Calculated properties

Pd on Al's site in YAG (Y3Al5O12) (Ia-3d) (on the 16a site with 6 O neighbours at a mean 1.92 Å) was studied in r2SCAN meta-GGA, where its QTAIM charge of the Pd atom with the defect in the +1 charge state equals 1.56 e, its QTAIM charge of the Pd atom with the defect in the 0 charge state equals 1.31 e, its QTAIM charge of the Pd atom with the defect in the -1 charge state equals 1.04 e, its QTAIM charge of the Pd atom with the defect in the -2 charge state equals 0.56 e and its QTAIM charge of the Pd atom with the defect in the -3 charge state equals -0.11 e. Within r2SCAN meta-GGA, interstitial palladium in hafnon (HfSiO4) is found to have a QTAIM charge of the Pd atom with the defect in the +4 charge state of 1.39 e, a QTAIM charge of the Pd atom with the defect in the +3 charge state of 1.14 e, a QTAIM charge of the Pd atom with the defect in the +1 charge state of 0.44 e, a QTAIM charge of the Pd atom with the defect in the 0 charge state of -0.06 e, a QTAIM charge of the Pd atom with the defect in the -2 charge state of -0.80 e and a QTAIM charge of the Pd atom with the defect in the -4 charge state of -1.17 e. Within r2SCAN+rVV10, a top Pd atom (originally bonded to 4 Cl) carrying 1 NMe2 (the surface has 1 Cl fewer) on (110) facet of α-PdCl2 (simulation cell with a 1.55 nm² cross-section parallel to the surface) is found to have a Bader charge of the Pd atom of 0.68 e, a total ligand charge by Bader partitioning of -0.04 e, an outward atomic displacement of Pd of 0.35 Å, a shortest surface bond of the Pd atom of 2.33 Å and a number of remaining Pd–surface bonds of 3. A palladium dopant on an aluminum site in luzonite Ga3AlAs4 (ordered alloy) was studied in r2SCAN meta-GGA (remark: this charge state isn't settled), where its QTAIM charge of the Pd atom with the defect in the +1 charge state equals -0.07 e, its QTAIM charge of the Pd atom with the defect in the 0 charge state equals -0.08 e and its QTAIM charge of the Pd atom with the defect in the -1 charge state equals -0.10 e.